DFT results

| formula | space group | method | magnitude of CQ(Br) [MHz] | highest Br NQR frequency [MHz] |
|---|---|---|---|---|
| C8H4Br2O2 | C2/c | r2SCAN+rVV10 | 580 | 290 |